Calculated properties

Calculations on the reaction O-H* + MoF6 → O-MoF5* + HF on amino-functionalized HfO₂(001) (monoclinic phase, μ-NH₂ coverage 3.8/nm², μ-OH coverage 3.8/nm²) (supercell area 1.06 nm², p_gas = 10 Pa) with transition-state theory on HSE06-D3(BJ)//r2SCAN+rVV10 (remark: r2SCAN+rVV10 missed its lab check on sticking probabilities; a lower path may exist; includes a surface proton's move; the slab has a lower form) yield an Arrhenius activation energy Ea with the adsorbed state as initial state, T = 250 °C of 0.82 eV and a log10 of the surface reaction rate constant relative to the adsorbed state, k in s⁻¹, T = 250 °C of 5.4.

Calculations on the reaction C7H18NSi* + H2O → SiMe3(NEt2) + OH* at a full inhibitor layer of (diethylamino)trimethylsilane (bound by SiMe3(NEt2) → SiC7H18N* + ½ H2; 2.0 per nm²) on bare W(110) (1.48 nm² cell, gas at 10 Pa) with transition-state theory on optB88-vdW//r2SCAN+rVV10 (remark: r2SCAN+rVV10 missed its lab check on layers' densities and losses) yield an Arrhenius activation energy Ea with the adsorbed state as initial state, T = 250 °C of 0.85 eV, a log10 of the surface reaction rate constant relative to the adsorbed state, k in s⁻¹, T = 250 °C of 4.9, a base-10 logarithm of the reverse rate coefficient in s⁻¹ at 250 °C of -5.8, an Arrhenius-form activation energy for release of the gaseous product from the surface at 250 °C of 0.98 eV, a log10 k in s⁻¹ for the product desorption step at 250 °C of 8.6 and a log10 of the reactive uptake coefficient at 250 °C of -9.2.

Calculations on the reaction AlCl3 → AlCl* + Cl* + Cl* at a full inhibitor layer of butanethiol (bound by BuSH → C4H9S* + ½ H2; 5.9 per nm²) on bare Mo(110) (1.54 nm² cell, gas at 10 Pa) with transition-state theory on r2SCAN+rVV10 (remark: not checked against measurements; from a constrained structure, not a true saddle; the inhibitors move aside, over an unknown barrier; the top may be a constrained point on the way into the layer; with estimated vibrations) yield an Arrhenius activation energy Ea with the adsorbed state as initial state, T = 250 °C of 2.14 eV, a log10(ν / s⁻¹) of the reaction out of the adsorbed state at 250 °C of 12.6, a log10 of the surface reaction rate constant relative to the adsorbed state, k in s⁻¹, T = 250 °C of -8.0, a base-10 logarithm of the reverse rate coefficient in s⁻¹ at 250 °C of -0.4 and a lg(rf / s⁻¹) per site, reverse reaction excluded, T = 250 °C of -15.8.

Calculations on the reaction Ge-H* + PH2(tBu) → Ge-PH(tBu)* + H2 (PH2(tBu) = (tert-butyl)phosphine) on H-terminated Ge(100)-(2×1), one H per surface dimer atom (supercell area 1.28 nm², p_gas = 10 Pa) with transition-state theory on ωB97M-V//r2SCAN+rVV10 (remark: r2SCAN+rVV10 missed its lab check on sticking probabilities; with estimated vibrations) yield an Arrhenius activation energy Ea with the adsorbed state as initial state, T = 250 °C of 2.32 eV, a log10 of the surface reaction rate constant relative to the adsorbed state, k in s⁻¹, T = 250 °C of -10.5, a base-10 logarithm of the reverse rate coefficient in s⁻¹ at 250 °C of -10.3 and a log10 of the reactive uptake coefficient at 250 °C of -23.4.

Calculations on the reaction Ru(EtCp)* + H2 → RuH* + EtCpH on Cu2O(100) with 5.6 bridging OH per nm² (a model of copper's native oxide), carrying the product of O-H* + Ru(EtCp)(dmpd) → O-Ru(EtCp)* + Hdmpd (1.43 nm² cell, gas at 10 Pa) with transition-state theory on rev-vdW-DF2//r2SCAN+rVV10 (remark: not checked against measurements; a spin crossing wasn't calculated; the precursor's own reaction is doubtful) yield an Arrhenius activation energy Ea with the adsorbed state as initial state, T = 250 °C of 1.05 eV, a log10 of the surface reaction rate constant relative to the adsorbed state, k in s⁻¹, T = 250 °C of 0.3, a base-10 logarithm of the reverse rate coefficient in s⁻¹ at 250 °C of 4.5 and a lg(rf / s⁻¹) per site, reverse reaction excluded, T = 250 °C of -7.6.

With transition-state theory on r2SCAN+rVV10, we obtain for the reaction MoO2Cl2 → MoO2Cl* + Cl* at a full inhibitor layer of aniline (bound by aniline → C6H6N* + H*; 3.6 per nm²) on bare CoSi2(111), ending in a Si-Co-Si trilayer (1.10 nm² cell, gas at 10 Pa) (remark: not checked against measurements; from a constrained structure, not a true saddle; the inhibitors move aside, over an unknown barrier; the top may be a constrained point on the way into the layer; with estimated vibrations) an Arrhenius activation energy Ea with the adsorbed state as initial state, T = 400 °C of 0.89 eV, a log10(ν / s⁻¹) of the reaction out of the adsorbed state at 400 °C of 12.2, a log10 of the surface reaction rate constant relative to the adsorbed state, k in s⁻¹, T = 400 °C of 5.5, a base-10 logarithm of the reverse rate coefficient in s⁻¹ at 400 °C of -3.8 and a log10 of the reactive uptake coefficient at 400 °C of -7.5.

Calculations on the reaction [C8H17O3P]H* + MoCl5 → [C8H17O3P]MoCl4* + HCl at a full inhibitor layer of octylphosphonic acid (bound by OctPO3H2 → PC8H18O3* + ½ H2; 5.0 per nm²), less one molecule per cell, on bare TiN(100) slab (supercell area 1.78 nm², p_gas = 10 Pa) with transition-state theory on optB88-vdW//r2SCAN+rVV10 (remark: not checked against measurements; an unconfirmed saddle; each molecule is taken to wait as the bound ion; the adsorbed precursor is ionized, so this holds only at about one per cell; with estimated vibrations) yield an Arrhenius activation energy Ea with the adsorbed state as initial state, T = 400 °C of 1.68 eV and a log10 of the surface reaction rate constant relative to the adsorbed state, k in s⁻¹, T = 400 °C of -1.8.

With transition-state theory on optB88-vdW//r2SCAN+rVV10, we obtain for the reaction O-H* + GaMe3 → O-GaMe2* + CH4 (GaMe3 = trimethylgallium) at a full inhibitor layer of (dimethylamino)trimethylsilane (bound by SiMe3(NMe2) + H* → SiC3H9* + C2H7N; 2.8 per nm²) on amorphous SiO2 with 4.1 OH per nm² (1.45 nm² cell, gas at 10 Pa) (remark: not checked against measurements; one patch of a glass that a learned potential made; the slab has a lower form; with estimated vibrations) an Arrhenius activation energy Ea with the adsorbed state as initial state, T = 250 °C of 1.58 eV, a log10 of the surface reaction rate constant relative to the adsorbed state, k in s⁻¹, T = 250 °C of -6.2, a base-10 logarithm of the reverse rate coefficient in s⁻¹ at 250 °C of -6.5 and a log10 of the reactive uptake coefficient at 250 °C of -16.8.

With transition-state theory on optB88-vdW//r2SCAN+rVV10, we obtain for the reaction HfCl4 → HfCl3* + Cl* at a full inhibitor layer of acetone (bound by acetone → C3H5O* + ½ H2; 4.4 per nm²) on Ru(0001) (clean surface) (supercell area 1.57 nm², p_gas = 10 Pa) (remark: not checked against measurements; from a constrained structure, not a true saddle; the inhibitors move aside, over an unknown barrier; the top may be a constrained point on the way into the layer; with estimated vibrations) an Arrhenius activation energy Ea with the adsorbed state as initial state, T = 250 °C of 0.29 eV, a log10 of the surface reaction rate constant relative to the adsorbed state, k in s⁻¹, T = 250 °C of 10.3, a base-10 logarithm of the reverse rate coefficient in s⁻¹ at 250 °C of 6.0 and a lg(rf / s⁻¹) per site, reverse reaction excluded, T = 250 °C of 3.8.

Calculations on the reaction MoO2(acac)* + H2 → MoHO2* + Hacac on hydroxylated monoclinic ZrO2(-111), with 4.5 bridging OH per nm², carrying the product of O-H* + MoO2(acac)2 → O-MoO2(acac)* + Hacac (supercell area 1.33 nm², p_gas = 10 Pa) with transition-state theory on HSE06-D3(BJ)//r2SCAN+rVV10 (remark: not checked against measurements) yield an Arrhenius activation energy Ea with the adsorbed state as initial state, T = 250 °C of 1.48 eV, a log10 of the surface reaction rate constant relative to the adsorbed state, k in s⁻¹, T = 250 °C of -2.7, a base-10 logarithm of the reverse rate coefficient in s⁻¹ at 250 °C of 7.0, an Arrhenius-form activation energy for release of the gaseous product from the surface at 250 °C of 0.69 eV, a log10 k in s⁻¹ for the product desorption step at 250 °C of 11.2 and a log10 of the reactive uptake coefficient at 250 °C of -15.6.

With transition-state theory on rev-vdW-DF2//r2SCAN+rVV10, we obtain for the reaction Ru(cymene)(chd·H)* + H2 → Ru(chd·H)(H2)* + cymene (with the co-reactant's H-H bond parted) on amorphous Si3N4 with 4.3 NH2 and 4.3 NH per nm², carrying the product of N-H* + Ru(cymene)(chd) → N-Ru(cymene)(chd·H)* (supercell area 1.16 nm², p_gas = 10 Pa) (remark: not checked against measurements; a lower path may exist; crowded by its periodic images; its edge-sharing tetrahedra may be unusually reactive; one patch of a glass that a learned potential made; the reference surface relaxed to a lower form; the saddle covers only part of the step; the slab has a lower form; the surface rearranged as it relaxed; with estimated vibrations) an Arrhenius activation energy Ea with the adsorbed state as initial state, T = 250 °C of 0.80 eV, a log10 of the surface reaction rate constant relative to the adsorbed state, k in s⁻¹, T = 250 °C of 3.7, a base-10 logarithm of the reverse rate coefficient in s⁻¹ at 250 °C of 2.8 and a log10 of the reactive uptake coefficient at 250 °C of -10.0.

With transition-state theory on rev-vdW-DF2//r2SCAN+rVV10, we obtain for the reaction [C4H9S]* + Hf(NMe2)4 → NMe2* + [C4H9S]Hf(NMe2)3 (Hf(NMe2)4 = tetrakis(dimethylamido)hafnium) at a full inhibitor layer of butanethiol (bound by BuSH → C4H9S* + ½ H2; 7.0 per nm²) on bare Rh(111) (0.99 nm² cell, gas at 10 Pa) (remark: not checked against measurements; a surface atom is drawn up, over an unknown barrier; an inhibitor lifts off the surface, over an unknown barrier; from a constrained structure, not a true saddle; its electronic state is in doubt; r2SCAN+rVV10's magnetism here may be an artefact; with estimated vibrations) an Arrhenius activation energy Ea with the adsorbed state as initial state, T = 250 °C of 3.56 eV, a log10 of the surface reaction rate constant relative to the adsorbed state, k in s⁻¹, T = 250 °C of -25.9 and a log10 of the reactive uptake coefficient at 250 °C of -41.9.

Calculations on the reaction [C4H10O3P]* + HfI4 → I* + [C4H10O3P]HfI3* at a full inhibitor layer of butylphosphonic acid (bound by BuPO3H2 → PC4H10O3* + ½ H2; 5.4 per nm²), less one molecule per cell, on bare Cu(111) (1.48 nm² cell, gas at 10 Pa) with transition-state theory on optB88-vdW//r2SCAN+rVV10 (remark: not checked against measurements; a lower path may exist; from a constrained structure, not a true saddle; the reference layer relaxed to a lower form; the top may be a constrained point on the way into the layer; with estimated vibrations) yield an Arrhenius activation energy Ea with the adsorbed state as initial state, T = 250 °C of 2.30 eV, a log10 of the surface reaction rate constant relative to the adsorbed state, k in s⁻¹, T = 250 °C of -9.1, a base-10 logarithm of the reverse rate coefficient in s⁻¹ at 250 °C of -7.9 and a log10 of the reactive uptake coefficient at 250 °C of -22.9.

Calculations on the reaction O-H* + HfCl4 → O-HfCl3* + HCl at a full inhibitor layer of butanethiol (bound by BuSH + OH* → C4H9S* + H2O; 5.8 per nm²), less one molecule per cell, on (0001)-oriented hexagonal La₂O₃ with a hydroxyl-terminated surface carrying 10.0 OH sites per nm² (supercell area 1.20 nm², p_gas = 10 Pa) with transition-state theory on HSE06-D3(BJ)//r2SCAN+rVV10 (remark: not checked against measurements; from a constrained structure, not a true saddle; the slab has a lower form; the surface has many forms, and lower ones may exist; the true top may be higher; with estimated vibrations) yield an Arrhenius activation energy Ea with the adsorbed state as initial state, T = 250 °C of 0.26 eV, a log10 of the surface reaction rate constant relative to the adsorbed state, k in s⁻¹, T = 250 °C of 9.7 and a log10 of the reactive uptake coefficient at 250 °C of -1.5.

With transition-state theory on r2SCAN+rVV10, we obtain for the reaction Ru(acac)3 → C15H20O6Ru* + H* (by C-H scission; Ru(acac)3 = tris(acetylacetonato)ruthenium) on Co(0001) (clean surface) (supercell area 1.47 nm², p_gas = 10 Pa) (remark: this method missed its lab check on sticking probabilities; a higher saddle may lie on the way; crowded by its periodic images; the adsorbed molecule has a nearly broken bond; with estimated vibrations) an Arrhenius activation energy Ea with the adsorbed state as initial state, T = 250 °C of 1.07 eV, a log10(ν / s⁻¹) of the reaction out of the adsorbed state at 250 °C of 11.6 and a log10 of the surface reaction rate constant relative to the adsorbed state, k in s⁻¹, T = 250 °C of 1.3.

With transition-state theory on optB88-vdW//r2SCAN+rVV10, we obtain for the reaction Ru(tmm)(CO)3 → Ru(tmm)(CO)2* + CO (Ru(tmm)(CO)3 = tricarbonyl(trimethylenemethane)ruthenium) at a full inhibitor layer of 3-hexyne (bound by hexyne + H* → C6H11*; 2.7 per nm²), less one molecule per cell, on amorphous WO₃ with an OH density of 4.1 nm⁻², as a model of native W oxide (supercell area 1.46 nm², p_gas = 10 Pa) (remark: not checked against measurements; from a constrained structure, not a true saddle; one patch of a glass that a learned potential made; with estimated vibrations) an Arrhenius activation energy Ea with the adsorbed state as initial state, T = 250 °C of 1.90 eV, a log10 of the surface reaction rate constant relative to the adsorbed state, k in s⁻¹, T = 250 °C of -5.3, a base-10 logarithm of the reverse rate coefficient in s⁻¹ at 250 °C of 8.4 and a log10 of the reactive uptake coefficient at 250 °C of -15.3.

With transition-state theory on rev-vdW-DF2//r2SCAN+rVV10, we obtain for the reaction O-[C3H9Si]* + TiCl4 → O-TiCl3* + [C3H9Si]Cl at a full inhibitor layer of (dimethylamino)trimethylsilane (bound by SiMe3(NMe2) + H* → SiC3H9* + C2H7N; 3.4 per nm²) on amorphous TiO₂ with 4.1 OH per 100 Å² of surface (supercell area 1.46 nm², p_gas = 10 Pa) (remark: not checked against measurements; one patch of a glass that a learned potential made; with estimated vibrations) an Arrhenius activation energy Ea with the adsorbed state as initial state, T = 250 °C of 1.31 eV, a log10 of the surface reaction rate constant relative to the adsorbed state, k in s⁻¹, T = 250 °C of 0.5, a base-10 logarithm of the reverse rate coefficient in s⁻¹ at 250 °C of -0.2 and a log10 of the reactive uptake coefficient at 250 °C of -11.7.

Calculations on the reaction Ru(CO)3(tmm·H)* + H2 → Ru(CO)2(tmm·H)(H2)* + CO on amorphous MoO3 with 4.1 OH per nm² (a model of molybdenum's native oxide), carrying the product of O-H* + Ru(tmm)(CO)3 → O-Ru(CO)3(tmm·H)* (1.46 nm² cell, gas at 10 Pa) with transition-state theory on rev-vdW-DF2//r2SCAN+rVV10 (remark: not checked against measurements; one patch of a glass that a learned potential made; the ligand could probably leave far faster unaided; with estimated vibrations) yield an Arrhenius activation energy Ea with the adsorbed state as initial state, T = 250 °C of 1.58 eV, a log10 of the surface reaction rate constant relative to the adsorbed state, k in s⁻¹, T = 250 °C of -1.7, a base-10 logarithm of the reverse rate coefficient in s⁻¹ at 250 °C of 8.8 and a log10 of the reactive uptake coefficient at 250 °C of -12.9.

With transition-state theory on optB88-vdW//r2SCAN+rVV10, we obtain for the reaction O-[C3H9Si]* + Hf(NMe2)4 → O-Hf(NMe2)3* + [C3H9Si]NMe2 (Hf(NMe2)4 = tetrakis(dimethylamido)hafnium) at a full inhibitor layer of (dimethylamino)trimethylsilane (bound by SiMe3(NMe2) + H* → SiC3H9* + C2H7N; 3.3 per nm²) on Si₀.₅Ge₀.₅(100) with Si–Ge dimers each carrying OH on the Si and H on the Ge, the OH alternating sides along the row (supercell area 1.22 nm², p_gas = 10 Pa) (remark: not checked against measurements; from a constrained structure, not a true saddle; one random arrangement of the alloy; with estimated vibrations) an Arrhenius activation energy Ea with the adsorbed state as initial state, T = 250 °C of 3.35 eV, a log10 of the surface reaction rate constant relative to the adsorbed state, k in s⁻¹, T = 250 °C of -23.5 and a log10 of the reactive uptake coefficient at 250 °C of -35.8.

With transition-state theory on HSE06-D3(BJ)//r2SCAN+rVV10, we obtain for the reaction MoOF3* + H2 → MoHOF2* + HF on wurtzite CoO(0001) with 5.7 bridging OH per nm² (a model of cobalt's native oxide), carrying the product of MoOF4 → MoOF3* + F* (supercell area 1.40 nm², p_gas = 10 Pa) (remark: not checked against measurements; a lower path may exist; a spin crossing wasn't calculated; the precursor's own reaction is doubtful; the products lie above the transition state; the saddle covers only part of the step) an Arrhenius activation energy Ea with the adsorbed state as initial state, T = 250 °C of 1.51 eV, a log10 of the surface reaction rate constant relative to the adsorbed state, k in s⁻¹, T = 250 °C of -2.8 and a log10 of the reactive uptake coefficient at 250 °C of -16.4.